r2SCAN+rVV10 with HSE06 band edges predicts that I-42m Cu2ZnGeS4(001) on P42/nmc ZrO2(001) has a valence offset (film less substrate) of 3.79 eV and a conduction offset (film less substrate) of -0.243 eV. r2SCAN+rVV10 gives chalcopyrite GaAlAs2(211) surface (I-42d, No. 122) a surface energy of 1.07 J/m2. r2SCAN+rVV10 gives a film of Mo3Ge (110) (Pm-3n) on zirconium trisulfide (001) (P21/m) (remark: this method failed a lab check: work of separation) a work of separation of 2.52 J/m². r2SCAN+rVV10 with HSE06 band edges predicts that the titanium disulfide (0001) (P-3m1)/cadmium selenide (0001)A (P63mc) interface has a valence offset (film less substrate) of -0.0303 eV and a conduction offset (film less substrate) of -0.873 eV. r2SCAN+rVV10 with HSE06 band edges gives the magnesium tetraboride (001) (Pnma)/molybdenum diselenide (0001) (P63/mmc) interface, fit 2 a valence offset (film less substrate) of 0.864 eV and a conduction offset (film less substrate) of 0.137 eV. r2SCAN+rVV10 predicts that a film of manganese antimonide (10-10) (P63/mmc) on ZrGeTe4 (010) (Cmc21) has a shortest distance across of 2.59 Å and an interface dipole of 0.0846 eV. r2SCAN+rVV10 predicts that a film of distrontium silicide (001) (Pnma) on Sr2Sn (001) (Pnma) has a work of separation of 1.30 J/m², a shortest distance across of 3.17 Å and an interface dipole of -0.230 eV. r2SCAN+rVV10 predicts that a film of yttrium disilicide (103) (I41/amd) on silicon diselenide (100) (Ibam) has a shortest distance across of 3.06 Å and an interface dipole of 0.314 eV. r2SCAN+rVV10 gives a film of platinum (111) (Fm-3m) on rubidium telluride (111) (Fm-3m), fit 2 (remark: this method failed a lab check: work of separation) a work of separation of 1.16 J/m². r2SCAN+rVV10 predicts that a film of titanium cobalt antimonide (110) (F-43m) on scandium tantalate (110) (P2/c) has a work of separation of 1.23 J/m², a shortest distance across of 1.91 Å and an interface dipole of 0.294 eV. r2SCAN+rVV10 predicts that F-43m LiAlSi(100) on Fd-3m Si(100) has a work of separation of 2.29 J/m², a shortest distance across of 2.35 Å and an interface dipole of 0.0544 eV. r2SCAN+rVV10 predicts that titanium aluminide (101)/YLF (112) (scheelite type) has a spacing of 1.84 Å.